crystal  space group  case  functional  result
lithium niobium nitride (LiNb<sub>2</sub>N<sub>3</sub>)  Immm  -  PBEsol  logarithmic average phonon frequency ω<sub>log</sub> 24.2 meV; London penetration depth λ<sub>L</sub> in the clean limit 51 nm; ξ<sub>0</sub> (clean limit) 15 nm; superconducting gap anisotropy on the Fermi surface 58 %; λ⟨ω²⟩ 1505 meV²
RbIBr2  P21/m  -  r2SCAN+rVV10  heat of formation -1.05 eV per atom
Ti-Nb compound TiNb  Pm-3m  -  r²SCAN  maximum atomic magnetic moment μ<sub>max</sub> 0.92 μB; μ_0M_s 0.00 T; absolute value of the spin polarization at E<sub>F</sub> 0.0 %; energy advantage of parallel spin alignment over the best alternative arrangement -38.4 meV per magnetic atom
Mg2TaN3  Immm  -  r²SCAN  mean atomic volume 10.3 Å³/atom
lithium copper beryllium silicide (Li<sub>4</sub>CuBeSi<sub>2</sub>)  P-6m2  -  r²SCAN  mean atomic volume 14.4 Å³/atom
LiThSb  I4/mmm  -  r²SCAN  magnetic moment per atom 0.00 μB per atom
BaNiSi3  I4mm  -  r²SCAN  r2SCAN square-wire resistivity ρ (w = 8 nm, T = 300 K) 33.1 μΩ-cm
indium sulfide (In<sub>2</sub>S<sub>3</sub>)  P-3m1  -  r²SCAN  electron effective mass m* 0.21 mₑ
gold lead antimonide (AuPbSb)  P6<sub>3</sub>mc  -  r2SCAN+rVV10  heat of formation -0.07 eV per atom
half-Heusler ZrRuSb  -  -  phonons alone in PBEsol, at 300 K  electronic mean free path ℓ at T = 300 K 1.9 nm
yttrium zinc nitride (YZn<sub>3</sub>N<sub>3</sub>)  P6<sub>3</sub>/mmc  -  HSE06  mean atomic volume 12.3 Å³/atom
potassium beryllium fluoride (K<sub>2</sub>BeF<sub>4</sub>)  Pnma  -  r2SCAN+rVV10  ρ 2.78 g/cm3; E<sub>compound</sub> − E<sub>competing</sub> phases -35 meV atom⁻¹; atomisation energy per atom 4.69 eV per atom
rubidium barium silver oxide (RbBa<sub>2</sub>AgO<sub>4</sub>)  I4/mmm  -  G0W0 with the Bethe-Salpeter equation (from r2SCAN)  calculated optical band gap (G0W0-BSE) 2.54 eV; energy of the lowest-lying direct excitonic state at the G₀W₀+BSE level 2.54 eV; lowest singlet exciton binding energy based on G0W0 quasiparticle energies 1.22 eV
Hf2Al3  Fdd2  -  r²SCAN  bulk resistivity at room temperature 32.1 μΩ-cm
K2Na3(CN2)2(N3)  P1  -  r2SCAN, of the electrons alone, at long wavelengths  index of refraction 1.628; birefringence magnitude 0.157
CsY(CN2)F2  P4/nmm  -  r²SCAN  ρ 3.59 g/cm3; atomisation energy per atom 5.58 eV per atom
sodium scandium hydride (NaScH<sub>4</sub>)  P4/mmm  -  r2SCAN+rVV10  magnetic moment per atom 0.00 μB per atom
Mg-Hf-Zr compound MgHfZr  P4/nmm  -  r2SCAN, at 300 K with vibrations  vibrationally corrected r²SCAN volume at 300 K 22.83 Å³/atom
NaBeBO<sub>3</sub>  Cc  -  r2SCAN+rVV10  min. optical phonon freq. (Γ point) 68 1/cm; highest phonon frequency at Γ with the non-analytical term correction 1405 1/cm
manganese cobalt germanide (Mn<sub>2</sub>Co<sub>3</sub>Ge)  R-3m  -  r²SCAN  maximum atomic magnetic moment μ<sub>max</sub> 3.85 μB; absolute value of the spin polarization at E<sub>F</sub> 52 %; energy advantage of parallel spin alignment over the best alternative arrangement 5 meV per magnetic atom
Ge<sub>2</sub>(BO<sub>3</sub>)I  P321  -  r2SCAN+rVV10  heat of formation -1.47 eV per atom
CaMgPt2  P63/mmc  -  r²SCAN  ρ 9.69 g/cm3; E<sub>compound</sub> − E<sub>competing</sub> phases 119 meV atom⁻¹; atomisation energy per atom 4.62 eV per atom; DOS at E<sub>F</sub> 0.30 per eV per atom
lithium nickel carbide (Li<sub>2</sub>NiC)  P6/mmm  -  r2SCAN+rVV10  plasma frequency along the direction where it is highest 8.77 eV; ω<sub>p</sub>,max/ω<sub>p</sub>,mid 3.6
magnesium mercury oxide (Mg<sub>4</sub>HgO<sub>5</sub>)  P3m1  temperature: 300  Boltzmann equation in r2SCAN  Tr(κ<sub>L</sub>)/3 at 300 K from DFT (r2SCAN) and the Boltzmann transport equation 15.85 W m⁻¹ K⁻¹; mode-averaged phonon linewidth normalized by frequency at 300 K with the r2SCAN meta-GGA 1.1 %; fractional contribution of intermode tunnelling to κ<sub>ph</sub> at T = 300 K from the phonon Boltzmann equation in r2SCAN 7 %